First-principles data

Measurements on undoped HfS3 (ZrSe3 type, P21/m) find an optical gap of 1.95 eV (diffuse reflectance spectroscopy). With HSE06+D3(BJ), we obtain for a Nb substitutional on Hf (Nb(Hf)) in monoclinic HfS3 in P21/m (1-in-12 replacement) a calculated maximum bandgap in the neighbourhood of the Fermi energy of 1.436 eV and a calculated energy gap between occupied and unoccupied states of 0.000 eV.
With HSE12s, we obtain for rhombohedral BaPt3 in R-3m a DOS within ~0.2 eV of EF of 0.437 states/eV per atom.